We ran r2SCAN on orthorhombic Ag2Cu4BiAsSe8 (Amm2) and found that its density of states within about 0.4 eV of the Fermi energy is 0.433 states/eV per atom and its ΔH_mix relative to AgCu2AsSe4 (I-42m) and AgCu2BiSe4 (I-42m) is 11.66 meV/atom.